1. HfCo2Ga in P4/mmm: r2SCAN (remark: doubtful: it includes the strain energy of another functional's geometry) total energy with respect to the Fm-3m-ordered phase 157.3 meV per atom